First-principles data

1. trigonal ordered SnS1.5Se0.5 in P3m1, No. 156: PBE+D3(BJ) formation enthalpy -0.50 eV atom⁻¹
2. rhombohedral ordered Ba0.5Ca0.5F2 in R-3m, No. 166: DFT (PBEsol) formation enthalpy -3.87 eV atom⁻¹
3. ScCu2GaO4 in P312: DFT (PBE) (remark: doubtful: it includes the strain energy of another functional's geometry) formation enthalpy -1.79 eV atom⁻¹
4. HfPdAl in F-43m: DFT (PBEsol) formation enthalpy -0.50 eV atom⁻¹
5. HgCdSe2 in P63mc: r2SCAN meta-GGA (remark: doubtful: it includes the strain energy of another functional's geometry) formation enthalpy -0.51 eV atom⁻¹
6. trigonal C2 Si1 W1 in P3m1, No. 156: MS2 (remark: doubtful: it includes the strain energy of another functional's geometry) formation enthalpy 0.33 eV atom⁻¹
7. trigonal N2 Ta1 Ti1 in P-3m1, No. 164: PET-OMat-S (machine-learned potential) formation enthalpy -1.24 eV atom⁻¹
8. tetragonal Al2 Ga1 Ge1 Mn2 in P4mm, No. 99: DFT (PBE) formation enthalpy -0.19 eV atom⁻¹
9. trigonal Ba2 Nb1 O6 Ti1 in P-3m1, No. 164: DFT (PBEsol) formation enthalpy -2.93 eV atom⁻¹
10. hexagonal Ca1 Ni5 in P6/mmm, No. 191: DFT (PBE) formation enthalpy -0.11 eV atom⁻¹
11. tetragonal Al4 Cu1 Pt1 in P4/mmm, No. 123: DFT (PBEsol) formation enthalpy -0.33 eV atom⁻¹
12. trigonal C2 Sn1 W1 in P3m1, No. 156: DFT (PBEsol) formation enthalpy 0.80 eV atom⁻¹
13. rhombohedral Fe2 Hf1 O6 Sr1 in R32, No. 155: DFT-LDA (remark: doubtful: it includes the strain energy of another functional's geometry) formation enthalpy -2.58 eV atom⁻¹
14. trigonal Ge6 Si5 Sn1 in P3m1, No. 156: PET-OMat-S (machine-learned potential) formation enthalpy 0.06 eV atom⁻¹
15. AuBiMo2O6 in Pmm2: DFT (PBEsol) formation enthalpy -1.37 eV atom⁻¹
16. tetragonal Hg2 Se4 Ti1 in I-4, No. 82: DFT-LDA formation enthalpy -0.47 eV atom⁻¹
17. trigonal ordered Ta0.5Nb0.5N in P3m1, No. 156: PET-MAD-S 1.6 (machine-learned potential) formation enthalpy -0.93 eV atom⁻¹
18. hexagonal Cr1 N3 Nb1 V1 in P-62m, No. 189: DFT (PBEsol) (remark: doubtful: it includes the strain energy of another functional's geometry) formation enthalpy -1.05 eV atom⁻¹
19. monoclinic Ga1 Ir4 Sr2 Ta2 in C2/m, No. 12: PET-MAD-S 1.6 (machine-learned potential) formation enthalpy -0.53 eV atom⁻¹
20. rhombohedral Co1 Ni1 Pt4 Ru2 in R-3m, No. 166: WC (remark: doubtful: it includes the strain energy of another functional's geometry) formation enthalpy 0.29 eV atom⁻¹
21. tetragonal ordered In0.5Ga0.5Sb in P4/mmm, No. 123: PW91 formation enthalpy 0.11 eV atom⁻¹
22. tetragonal Ge5 Pt1 W2 in P4/mmm, No. 123: PW91 (remark: doubtful: it includes the strain energy of another functional's geometry) formation enthalpy 0.49 eV atom⁻¹
23. tetragonal Mg1 O3 Sn1 in P4mm, No. 99: PBE+D3(BJ) formation enthalpy -1.78 eV atom⁻¹
24. trigonal Ge2 Sb1 Sc1 Te5 in P3m1, No. 156: rVV10 formation enthalpy -0.40 eV atom⁻¹